First-principles data

Formula & Space group & Method & Result \\
\hline
Mg$_3$ZrAu$_2$ & Pmc2$_1$ & DFT-r2SCAN & imaginary part of the interband dielectric function at 0.5 eV 107; imaginary part of the interband dielectric function at 0.75 eV 69; imaginary part of the interband dielectric function at 1 eV 53; imaginary part of the interband dielectric function at 1.25 eV 33; imaginary part of the interband dielectric function at 1.5 eV 25; imaginary part of the interband dielectric function at 2 eV 20 \\
Cu$_6$MgO$_8$ & Fm-3m & DFT-r2SCAN & imaginary part of the interband dielectric function at 3 eV 6.9; imaginary part of the interband dielectric function at 5 eV 2.7 \\
Sc$_8$IrPd$_2$ & C2/m & DFT-r2SCAN & imaginary part of the interband dielectric function at 0.5 eV 52; imaginary part of the interband dielectric function at 0.75 eV 37; imaginary part of the interband dielectric function at 1 eV 27; imaginary part of the interband dielectric function at 1.25 eV 25; imaginary part of the interband dielectric function at 1.5 eV 22; imaginary part of the interband dielectric function at 2 eV 16 \\
La2Ni3GaSn4 & P-4m2 & DFT-r2SCAN & imaginary part of the interband dielectric function at 3 eV 14; imaginary part of the interband dielectric function at 5 eV 8.9 \\
Sc$_2$NbPd$_9$ & P4/mmm & DFT-r2SCAN & imaginary part of the interband dielectric function at 3 eV 25; imaginary part of the interband dielectric function at 5 eV 7.2 \\
Yb$_2$Pd$_3$AuSi$_4$ & P-4m2 & DFT-r2SCAN & imaginary part of the interband dielectric function at 3 eV 6.6; imaginary part of the interband dielectric function at 5 eV 7.0 \\
Zr$_5$BiP$_2$ & I4/mcm & DFT-r2SCAN & imaginary part of the interband dielectric function at 3 eV 11; imaginary part of the interband dielectric function at 5 eV 11 \\
Ba$_2$Cu$_3$Al$_5$ & Ibam & DFT-r2SCAN & imaginary part of the interband dielectric function at 0.5 eV 66; imaginary part of the interband dielectric function at 0.75 eV 35; imaginary part of the interband dielectric function at 1 eV 34; imaginary part of the interband dielectric function at 1.25 eV 32; imaginary part of the interband dielectric function at 1.5 eV 20; imaginary part of the interband dielectric function at 2 eV 13 \\
Rh$_3$Zn$_2$Al & Cmmm & DFT-r2SCAN & imaginary part of the interband dielectric function at 3 eV 12; imaginary part of the interband dielectric function at 5 eV 3.9 \\
PdAlTe$_2$ & R3m & r2SCAN+rVV10 & imaginary part of the interband dielectric function at 0.5 eV 18; imaginary part of the interband dielectric function at 0.75 eV 35; imaginary part of the interband dielectric function at 1 eV 9.3; imaginary part of the interband dielectric function at 1.25 eV 8.2; imaginary part of the interband dielectric function at 1.5 eV 6.4; imaginary part of the interband dielectric function at 2 eV 5.2 \\
V$_{15}$Ru & Pm-3m & DFT-r2SCAN & imaginary part of the interband dielectric function at 3 eV 25; imaginary part of the interband dielectric function at 5 eV 9.1 \\
SrSn$_2$ & P6$_3$mc & DFT-r2SCAN & imaginary part of the interband dielectric function at 3 eV 22; imaginary part of the interband dielectric function at 5 eV 3.8 \\